Simulation summary

Calculations on MoOCl4 adsorbed on a full inhibitor layer of (dimethylamino)trimethylsilane (bound by SiMe3(NMe2) + H* → SiC3H9* + C2H7N; 2.8 per nm²) on amorphous SiO2 surface bearing 4.1 OH groups per nm² (supercell area of 1.45 nm²) with transition-state theory on HSE06-D3(BJ)//r²SCAN+rVV10 (remark: not checked against measurements; one patch of a glass that a learned potential made; the slab has a lower form; with estimated vibrations) yield a log10 of the rate constant of molecular desorption in s⁻¹ (250 °C) of 11.8 and a log10 of the rate constant of molecular desorption in s⁻¹ (400 °C) of 12.9.